Simulation summary

Formula, Space group, System, Method, Volume [Å³/atom]
Zr2Hf2C, "P4mm, No. 99", 2 + 2 superlattice, PET-OMAD-S (machine-learned potential), 18.7